{"compound": "hexagonal HCoOCl", "space_group": "#186", "system": "(11-20) face, 6.6 Å thin film", "method": "HISS", "total magnetic moment per atom [μB per atom]": 0.75}
{"compound": "Cr3Co", "space_group": "Cmcm", "system": "(001) surface, 8.0 Å film", "method": "PBEsol", "remark": "doubtful", "workfunction [eV]": 4.99}
{"compound": "orthorhombic strontium orthogermanate", "space_group": "#70", "system": "(010) face, 7.8 Å thin film", "method": "OFR2", "EA [eV]": 2.67}
{"compound": "monoclinic IrInO4", "space_group": "#13", "system": "(001) face, 5.3 Å thin film", "method": "r2SCAN", "workfunction [eV]": 5.92}
{"compound": "orthorhombic KHg2AlS4", "space_group": "#23", "system": "neutral potassium vacancy (VK), relative to the pure elements, supercell of 32 atoms", "method": "r2SCAN+rVV10", "formation energy [eV]": 4.68}
{"compound": "monoclinic NaLiAu2Br4", "space_group": "#10", "method": "vdW-DF2", "remark": "doubtful: it includes the strain energy of another functional's geometry", "ΔE_mix vs. R-3m LiAuBr2 and R-3m NaAuBr2 [meV/atom]": 3.129}
{"compound": "orthorhombic InGa2As3", "space_group": "#20", "system": "(110) face, 16.5 Å thin film", "method": "r2SCAN", "computed minimum vertical band gap [eV]": 1.220}
{"compound": "trigonal In2Ga2P3As", "space_group": "#156", "system": "neutral indium-on-phosphorus antisite defect (InP) (site 5 of 6), 48-atom supercell", "method": "PBEsol", "largest on-site spin moment [μB]": 0.011}